Computed values

Compound  Space group  Functional  Result
Ti2SnP  P63/mmc  PBEsol+DMFT  largest lasting moment of a d shell in the paramagnet 0.169 μB; largest instantaneous moment of a d shell 1.651 μB; mass enhancement of the quasiparticles 1.216
HfPtIn5  P4/mmm  PBEsol  bulk modulus 91 GPa